Computed values

We ran WC on GaAlBAs$_3$ (space group P3m1) (at a pressure of 2.5 GPa) and found that its volume is 19 Å³/atom.